{"compound": "H₃O⁺-assisted hydrolytic Si–C bond rupture in aqueous medium (Si(OH)₃-CH₂SiH₃ cluster for SiC or SiCO)", "system": "microsolvated by 3 additional H2O, c(etchant) = 1 mol/L, dissociative path", "method": "DLPNO-CCSD(T)/CBS//B3LYP-D4 plus ωB97M-V/SMD solvation", "remark": "this method missed its lab check; probably too high, as the hydronium must stay beside the bond", "Gibbs energy of the product complex relative to the separated reactants (25 °C) [kJ/mol]": -34.5}
{"compound": "H₃PO₄-induced splitting of the Si–N bond in a water-solvated silicon nitride cluster (Si(NHSiH₃)(NH₂)₂-NHSiH₃)", "system": "3 additional explicit H₂O, etchant at 1 mol L⁻¹, associative reaction path", "method": "ωB97M-V/SMD//B3LYP-D4", "remark": "this method missed its lab check", "Gibbs energy of the product complex relative to the separated reactants (25 °C) [kJ/mol]": -48.0}